Simulation summary

crystal	case	method	remark	common logarithm of the gas pressure p (bar) at 25 °C	common logarithm of the gas pressure p (bar) at 100 °C	common logarithm of the gas pressure p (bar) at 400 °C
an extra N atom in amorphous Al60Ti40	mean over cells, most stable site half filled in equilibrium with ideal N2 gas	RPBE on rescaled r2SCAN geometries	not checked against measurements; a learned potential made the glass	-69.7	-53.9	-26.0